The (110) surface of YPdGa2 (space group Cmcm) (ending in Y over Pd) was studied in r2SCAN meta-GGA, where its tensile surface stress averaged over directions equals 1.2 N/m.
Within r2SCAN meta-GGA, ScPdZn(010) (space group Cmcm, orthorhombic) (terminated by half a plane of Zn over Pd) is found to have a tensile surface stress averaged over directions of 0.7 N/m.
Within r2SCAN meta-GGA, the (10-10) surface of Ti2CS (space group P63/mmc) (ending in S (out of Ti2S) over 2 Ti (out of Ti2S) and 2 C) is found to have a tensile surface stress averaged over directions of 0.7 N/m.
Within r2SCAN meta-GGA, ThCr$_{2}$Ge$_{2}$(101) (space group I4/mmm, tetragonal) (terminated by Ge over Cr) is found to have a tensile surface stress averaged over directions of 1.0 N/m.
Ru$_{5}$Al$_{4}$Ge(101) (space group P4/mmm, tetragonal) (terminated by RuAl over RuAl and RuGe) was studied in r2SCAN meta-GGA, where its tensile surface stress averaged over directions equals 1.4 N/m.
Within r2SCAN meta-GGA, La$_{3}$Ir$_{2}$(10$\bar{1}$1) (space group R$\bar{3}$, rhombohedral) (terminated by Ir over La and La) is found to have a tensile surface stress averaged over directions of 0.2 N/m.
Within r2SCAN meta-GGA, the (100) surface of Hf3Ge2 (space group P4/mbm) (ending in half a plane of Hf over Ge) is found to have a tensile surface stress averaged over directions of 1.6 N/m.
Sr$_{2}$SiS$_{4}$(011) (space group P2$_{1}$/m, monoclinic) (terminated by SrS over S) was studied in r2SCAN meta-GGA, where its tensile surface stress averaged over directions equals 0.2 N/m.
GdNiAl$_{2}$(010) (space group Cmcm, orthorhombic) (terminated by Gd over 2 Al) was studied in r2SCAN meta-GGA, where its tensile surface stress averaged over directions equals 0.4 N/m.
Within r2SCAN meta-GGA, Na$_{2}$PtC$_{2}$(11$\bar{2}$0) (space group P$\bar{3}$m1, trigonal) (terminated by Na$_{2}$PtC$_{2}$ over Na$_{2}$PtC$_{2}$) is found to have a tensile surface stress averaged over directions of 0.0 N/m.
BaSrMgAsP(010) (space group Cmc2$_{1}$, orthorhombic) (terminated by Ba over P) was studied in r2SCAN+rVV10, where its tensile surface stress averaged over directions equals -0.4 N/m.
Within r2SCAN meta-GGA, Th$_{3}$In$_{5}$(110) (space group Cmcm, orthorhombic) (terminated by In over Th) is found to have a tensile surface stress averaged over directions of 0.5 N/m.